Simulation summary

According to vdW-DF-cx, the (001) surface of NbCoSi (space group P4/nmm) (12.3 Å thick film) has a N(E) within ~0.2 eV of E_F of 0.565 states/eV per atom.
According to WC, the (001) surface of MoCo2 (space group Cmcm) (4.1 Å film) has a N(E) within ~0.2 eV of E_F of 1.246 states/eV per atom, a spin polarisation in the vicinity of the Fermi level of -13.11 % and a highest spin moment of any atom of 0.859 μ_B.
At the r2SCAN level, the (10-10) surface of La₂Cu₆P₃ (space group P-62m) (6.2 Å thick film) shows a N(E) within ~0.2 eV of E_F of 0.329 states/eV per atom.
At the PBEsol level, the (100) surface of Cs2IrClBr5 (space group I4mm) (3.7 Å film) shows a N(E) within ~0.2 eV of E_F of 0.953 states/eV per atom, a spin polarisation in the vicinity of the Fermi level of -78.38 % and a highest spin moment of any atom of 0.532 μ_B.
At the rev-vdW-DF2 level, Nb₂Ir₂In (space group P4/mbm) shows a N(E) within ~0.2 eV of E_F of 0.528 states/eV per atom.
At the r2SCAN level, the (10-11) surface of AlB2-type chromium diboride (5.8 Å thick film) shows a N(E) within ~0.2 eV of E_F of 0.409 states/eV per atom, a spin polarisation in the vicinity of the Fermi level of -26.68 % and a highest spin moment of any atom of 1.274 μ_B.
According to r2SCAN+SOC, the (010) surface of V4W5 (space group C2/m) (4.3 Å film) has a N(E) within ~0.2 eV of E_F of 1.347 states/eV per atom.
According to HSE06, the (110) surface of Hf₃Mn₂Pd (space group P4/mmm) (9.0 Å thick film) has a N(E) within ~0.2 eV of E_F of 0.445 states/eV per atom and a spin polarisation in the vicinity of the Fermi level of 5.57 %.
At the HSE06 level, the (11-20) surface of IrRh₂Pt (space group R-3m) (12.2 Å thick film) shows a N(E) within ~0.2 eV of E_F of 0.903 states/eV per atom.
At the PBEsol level, the (010) surface of Al₂Cu (space group P2₁/m) (9.7 Å thick film) (remark: doubtful) shows a N(E) within ~0.2 eV of E_F of 0.302 states/eV per atom.
At the HSE06 level, the (10-10) surface of Hf₄CN₃ (space group P-3m1) (5.5 Å thick film) shows a N(E) within ~0.2 eV of E_F of 0.516 states/eV per atom.
At the HSE06 level, DyNiSb2 (space group P4/nmm) shows a N(E) within ~0.2 eV of E_F of 0.422 states/eV per atom, a spin polarisation in the vicinity of the Fermi level of -8.32 % and a highest spin moment of any atom of 5.057 μ_B.